Task: estimate the harmonic transition-state theory on r2SCAN+rVV10//rev-vdW-DF2 result for the (hexafluoroacetylacetonato)(1,5-cyclooctadiene) Cu H-loss step Cu(hfac)(cod)* → Cu(cyclo[CH$_{2}$CH$_{2}$CHCHCH$_{2}$CHCHCH])(hfac)* + H* on Al-terminated θ-CuAl$_{2}$(001) precovered with 1.6 CH$_{3}$CH(CH$_{2}$)CH$_{3}$ per nm² (1.83 nm² cell, cod: 1,5-cyclooctadiene, hfac: hexafluoroacetylacetonate) (remark: the same calculation in rev-vdW-DF2 missed its lab check on clean surfaces' barriers; the layer has a lower arrangement that the search missed; may be too fast, as any rise to the separated fragments isn't counted).
Answer: log10(reaction probability per collision from the gas) at 300 °C, site blocking by the layer ignored 0.0

Q: What does harmonic transition-state theory on rev-vdW-DF2 give for MoO$_{2}$I$_{2}$(ads) → MoOI$_{2}$(ads) + O(ads) on Mo(110) at an I precoverage of 5.3 nm⁻² (A = 1.12 nm²) (remark: this method missed its lab check on clean surfaces' barriers; the barrier may be too high, as the path starts above the reactants' lowest state; the layer rearranges into a higher form than its reference, and a lower one may exist; may be too fast, as any rise to the separated fragments isn't counted)?
A: The log10(reaction probability per collision from the gas) at 300 °C, site blocking by the layer ignored is 0.0.

Q: What does harmonic transition-state theory on rev-vdW-DF2 give for the reaction CH3CH2I* → C2H5* + I* on Ru(0001) precovered with 9.8 O per nm² (1.02 nm² cell) (remark: this method missed its lab check on clean surfaces' barriers; a structure isn't fully relaxed; any barrier to entering the layer is left out)?
A: The log10(reaction probability per collision from the gas) at 300 °C, site blocking by the layer ignored is 0.0.

Task: estimate the harmonic transition-state theory on optB88-vdW//rev-vdW-DF2 result for the reaction SiH3CH3* → CH3* + SiH3* on Si-terminated PtSi(011) (axes b < a < c) precovered with 17.7 Pt per nm² (1.58 nm² cell) (remark: the same calculation in rev-vdW-DF2 missed its lab check on clean surfaces' barriers; only an estimate, as no saddle converged).
Answer: log₁₀ of the surface reaction probability per collision from the gas phase at 300 °C -6.3

Q: What does harmonic transition-state theory on rev-vdW-DF2 give for CH$_{3}$CH$_{2}$OH* → CH$_{3}$CH$_{2}$O* + H* on Rh(111) precovered with 3.0 CH$_{2}$CHCH$_{2}$/nm² (A = 1.01 nm²) (remark: this method missed its lab check on clean surfaces' barriers; any barrier to entering the layer is left out)?
A: The log10(reaction probability per collision from the gas) at 300 °C, site blocking by the layer ignored is -2.7.

Q: What does harmonic transition-state theory on optB88-vdW//rev-vdW-DF2 give for the reaction chd* → cyclo[CH2CHCHCHCHCH]* + H* on Ir(111) precovered with 1.9 (MeCp) per nm² (1.61 nm² cell, chd: 1,3-cyclohexadiene) (remark: the same calculation in rev-vdW-DF2 missed its lab check on clean surfaces' barriers; any barrier to entering the layer is left out; may be too fast, as any rise to the separated fragments isn't counted)?
A: The log10(reaction probability per collision from the gas) at 300 °C, site blocking by the layer ignored is 0.0.

Task: estimate the harmonic transition-state theory on optB88-vdW//rev-vdW-DF2 result for the SiHCl$_{3}$* → SiHCl$_{2}$* + Cl* elementary reaction on Si-terminated NiSi$_{2}$ ((111) facet) with an Cl precoverage of 8.7 per nm² (A = 1.15 nm²) (remark: the same calculation in rev-vdW-DF2 missed its lab check on clean surfaces' barriers; the barrier may be too high, as the path starts above the reactants' lowest state; the surface itself rearranges; the layer rearranges into a higher form than its reference, and a lower one may exist).
Answer: log10(reaction probability per collision from the gas) at 300 °C, site blocking by the layer ignored -26.2

Task: estimate the harmonic transition-state theory on rev-vdW-DF2 result for the reaction Ti(N(CH3)2)2Cl2* → Ti(CH3NCH2)(N(CH3)2)Cl2* + H* on Al-terminated Al3Ti(110) precovered with 2.9 N(CH3)2 per nm² (A = 1.4 nm²) (remark: this method missed its lab check on clean surfaces' barriers; the program warned about an electronic state; the layer rearranges into a higher form than its reference, and a lower one may exist; may be too fast, as any rise to the separated fragments isn't counted).
Answer: log10(reaction probability per collision from the gas) at 300 °C, site blocking by the layer ignored -14.2

Task: estimate the harmonic transition-state theory on optB88-vdW//rev-vdW-DF2 result for I loss from SiH$_{2}$I$_{2}$* to give SiH$_{2}$I* and I* on the Si-terminated (110) facet of Mo$_{3}$Si already carrying 14.8 F adatoms per nm² (A = 1.35 nm²) (remark: the same calculation in rev-vdW-DF2 missed its lab check on clean surfaces' barriers; the layer has a lower arrangement that the search missed; the surface itself rearranges; counts from the reactant's rearranged layer; the top may be too high, as its layer is in a higher form than the reactant's; may include a further rebuilding of the surface; only an estimate, as no saddle converged).
Answer: log10(reaction probability per collision from the gas) at 300 °C, site blocking by the layer ignored -23.4

Q: What does harmonic transition-state theory on rev-vdW-DF2 give for the reaction Al(C2H5)3* → Al(C2H5)2* + C2H5* on Al-terminated γ-TiAl(110) precovered with 7.3 Br per nm² (A = 1.37 nm²) (remark: this method missed its lab check on clean surfaces' barriers; the layer has a lower arrangement that the search missed; the saddle has no imaginary mode on a rigid slab; the surface itself rearranges; may include a further rebuilding of the surface; any barrier to entering the layer is left out; the saddle is mainly another motion than the bond's breaking; may be too fast, as any rise to the separated fragments isn't counted)?
A: The log10(reaction probability per collision from the gas) at 300 °C, site blocking by the layer ignored is 0.0.

Q: What does harmonic transition-state theory on optB88-vdW//rev-vdW-DF2 give for the reaction NiCp(NO)* → Ni(NO)* + (Cp)* on Al/Ni-terminated NiAl(110) precovered with 10.7 H per nm² (A = 0.94 nm²) (remark: the same calculation in rev-vdW-DF2 missed its lab check on clean surfaces' barriers; the barrier may be too high, as the path starts above the reactants' lowest state; the saddle has no imaginary mode on a rigid slab; the layer rearranges into a higher form than its reference, and a lower one may exist; may be too fast, as any rise to the separated fragments isn't counted)?
A: The log10(reaction probability per collision from the gas) at 300 °C, site blocking by the layer ignored is -15.4.

Task: estimate the harmonic transition-state theory on RPBE//rev-vdW-DF2 result for the reaction Al(CH3)3* → Al(CH3)2* + CH3* on Al/Rh-terminated RhAl(110) precovered with 11.9 F per nm² (1.01 nm² cell) (remark: the layer has a lower arrangement that the search missed; the saddle has no imaginary mode on a rigid slab; the surface itself rearranges; counts from the reactant's rearranged layer; may include a further rebuilding of the surface; may be too fast, as any rise to the separated fragments isn't counted).
Answer: log10(reaction probability per collision from the gas) at 300 °C, site blocking by the layer ignored -6.5

Task: estimate the harmonic transition-state theory on optB88-vdW//rev-vdW-DF2 result for the reaction Al(C$_{2}$H$_{5}$)$_{3}$* → Al(C$_{2}$H$_{5}$)$_{2}$* + C$_{2}$H$_{5}$* on Al-terminated RuAl(100) precovered with 1.9 PF$_{3}$ per nm² (A = 1.07 nm²) (remark: the same calculation in rev-vdW-DF2 missed its lab check on clean surfaces' barriers; no saddle, and the path may rise further; may be too fast, as any rise to the separated fragments isn't counted).
Answer: log10(reaction probability per collision from the gas) at 300 °C, site blocking by the layer ignored 0.0

Q: What does harmonic transition-state theory on optB88-vdW//rev-vdW-DF2 give for the reaction SiH3N(CH3)2* → N(CH3)2* + SiH3* on Si-terminated C54-TiSi2(111) precovered with 5.9 I per nm² (1.36 nm² cell) (remark: the same calculation in rev-vdW-DF2 missed its lab check on clean surfaces' barriers; the layer has a lower arrangement that the search missed; the surface itself rearranges; any barrier to entering the layer is left out; may be too fast, as any rise to the separated fragments isn't counted)?
A: The log10(reaction probability per collision from the gas) at 300 °C, site blocking by the layer ignored is -8.6.

Q: What does harmonic transition-state theory on optB88-vdW//rev-vdW-DF2 give for the reaction CoH(PF3)4* → CoH(PF3)3* + PF3* on Co/Si-terminated CoSi(100) precovered with 20.5 Co per nm² (1.56 nm² cell) (remark: the same calculation in rev-vdW-DF2 missed its lab check on clean surfaces' barriers; the path may rise further; only an estimate, as no saddle converged; may be too fast, as any rise to the separated fragments isn't counted; further bonds break past the saddle)?
A: The log₁₀ of the surface reaction probability per collision from the gas phase at 300 °C is -0.1.

Task: estimate the harmonic transition-state theory on optB88-vdW//rev-vdW-DF2 result for the reaction Si$_{3}$H$_{8}$* → SiH$_{3}$SiH$_{2}$SiH$_{2}$* + H* on Si-terminated tetragonal MoSi$_{2}$(112) precovered with 1.8 C$_{6}$H$_{6}$ per nm² (A = 1.65 nm²) (remark: the same calculation in rev-vdW-DF2 missed its lab check on clean surfaces' barriers; any barrier to entering the layer is left out).
Answer: log10(reaction probability per collision from the gas) at 300 °C, site blocking by the layer ignored -4.4

Task: estimate the harmonic transition-state theory on RPBE//rev-vdW-DF2 result for the elementary step SiH$_{3}$N(CH$_{3}$)$_{2}$* → N(CH$_{3}$)$_{2}$* + SiH$_{3}$* on NiSi(111) (Ni/Si termination) precovered with 1.9 acetylacetonate per nm² (1.54 nm² cell, acac: acetylacetonate) (remark: no saddle, and the path may rise further; may be too fast, as any rise to the separated fragments isn't counted).
Answer: log10(reaction probability per collision from the gas) at 300 °C, site blocking by the layer ignored -16.2

Task: estimate the harmonic transition-state theory on optB88-vdW//rev-vdW-DF2 result for the Co(CO)$_{4}$* → Co(CO)$_{3}$* + CO* step on a mixed Al/Co-terminated CoAl(110) slab carrying 3.3 co-adsorbed C$_{2}$H$_{5}$ per nm² (A = 0.91 nm²) (remark: the same calculation in rev-vdW-DF2 missed its lab check on clean surfaces' barriers; the barrier may be too high, as the path starts above the reactants' lowest state; may be too fast, as any rise to the separated fragments isn't counted).
Answer: log10(reaction probability per collision from the gas) at 300 °C, site blocking by the layer ignored 0.0

Q: What does harmonic transition-state theory on RPBE//rev-vdW-DF2 give for the reaction Si3H8* → SiH3SiH2SiH2* + H* on Si-terminated CoSi2(111) precovered with 0.7 iPr-dad per nm² (1.49 nm² cell, iPr-dad: 1,4-diisopropyl-1,4-diazabutadiene)?
A: The log10(reaction probability per collision from the gas) at 300 °C, site blocking by the layer ignored is -12.0.

Q: What does harmonic transition-state theory on RPBE//rev-vdW-DF2 give for the reaction RuF5* → RuF4* + F* on Ru/Si-terminated CsCl-type RuSi(110) precovered with 4.1 I per nm² (0.97 nm² cell) (remark: the layer rearranges into a higher form than its reference, and a lower one may exist; no saddle, as the path falls straight to the products; may be too fast, as any rise to the separated fragments isn't counted)?
A: The log10(reaction probability per collision from the gas) at 300 °C, site blocking by the layer ignored is 0.0.

Task: estimate the harmonic transition-state theory on RPBE//rev-vdW-DF2 result for the Nb(CH$_{3}$)$_{3}$Cl–Cl bond-breaking step Nb(CH$_{3}$)$_{3}$Cl$_{2}$* → Nb(CH$_{3}$)$_{3}$Cl* + Cl* on Si-terminated NbSi$_{2}$(10$\bar{1}$2) with 6.5 CH$_{3}$ nm⁻² preadsorbed (A = 1.53 nm²) (remark: the barrier may be far too high, as the path may not begin at the reactant's lowest pose; the surface itself rearranges; the layer rearranges into a higher form than its reference, and a lower one may exist; may include a further rebuilding of the surface; no saddle was found on the path; may be too fast, as any rise to the separated fragments isn't counted).
Answer: log10(reaction probability per collision from the gas) at 300 °C, site blocking by the layer ignored -45.6

Task: estimate the harmonic transition-state theory on optB88-vdW//rev-vdW-DF2 result for the dissociation of adsorbed WO$_{2}$Cl$_{2}$ into adsorbed WO$_{2}$Cl and Cl on O-covered, Si-terminated tetragonal WSi$_{2}$(112) (12.9 O nm⁻²) (A = 1.24 nm²) (remark: the same calculation in rev-vdW-DF2 missed its lab check on clean surfaces' barriers; the surface itself rearranges; may include a further rebuilding of the surface; any barrier to entering the layer is left out).
Answer: log10(reaction probability per collision from the gas) at 300 °C, site blocking by the layer ignored -3.2

Q: What does harmonic transition-state theory on optB88-vdW//rev-vdW-DF2 give for the reaction H2* → 2 H* on Si-terminated TaSi2(10-12) precovered with 9.2 Cl per nm² (1.53 nm² cell) (remark: the same calculation in rev-vdW-DF2 missed its lab check on clean surfaces' barriers; the layer has a lower arrangement that the search missed; the surface itself rearranges; counts from the reactant's rearranged layer; the top may be too high, as its layer is in a higher form than the reactant's; may include a further rebuilding of the surface; the layer is metastable; getting through the layer probably has a higher barrier)?
A: The log10(reaction probability per collision from the gas) at 300 °C, site blocking by the layer ignored is -6.8.

Task: estimate the harmonic transition-state theory on optB88-vdW//rev-vdW-DF2 result for the reaction Ni(CH2CHCH2)(Cp)* → Ni(CH2CHCH)(Cp)* + H* on Ni-terminated δ-Ni2Si(100) (axes b < a < c) precovered with 2.9 N(CH3)2 per nm² (1.05 nm² cell) (remark: the same calculation in rev-vdW-DF2 missed its lab check on clean surfaces' barriers; the surface itself rearranges; the layer rearranges into a higher form than its reference, and a lower one may exist; may be too fast, as any rise to the separated fragments isn't counted).
Answer: log10(reaction probability per collision from the gas) at 300 °C, site blocking by the layer ignored -1.7